According to HISS, a Si vacancy containing 4 H atoms close to the interface between Si₃N₄ and the underlying Si(001) (3.8 Å from interface 1 on the Si side) (remark: one site in one model; includes a wider rearrangement of the stack; not checked against measurements) has a total energy gain from adding 4 free H atoms, charge state +2 throughout of 11.78 eV and an E_b relative to 4 isolated H atoms (E_b > 0 if bound), E_F at the valence band maximum of Si of 11.95 eV.
At the HSE06 level, a Si vacancy with added 4 H near the interface of SiO2 on 4H-SiC(11-20) (2.3 Å into the 4H-SiC from interface 1) (remark: one site in one model; not checked against measurements) shows a binding energy (positive if bound) relative to 4 free H atoms (Fermi level at the CBM of 4H-SiC) of 13.81 eV.